Formula; System; Method; Remark; Unrelaxed (vertical) level for charge -1→0, measured up from the VBM of monoclinic HfO2 [eV]; Reorganisation energy released in charge state 0 after vertical charge transition from -1 [eV]; Configuration coordinate displacement ΔQ for the 0/-1 transition [amu^½ Å]
Hf on Si's site near the interface of monoclinic HfO2(001) on amorphous SiO2; at a depth of 0.9 Å in amorphous SiO2 from interface 2, 4-fold coordinated by O; hybrid DFT (HSE06); "one site in one model; this method missed its lab check"; 4.17; 1.41; 4.8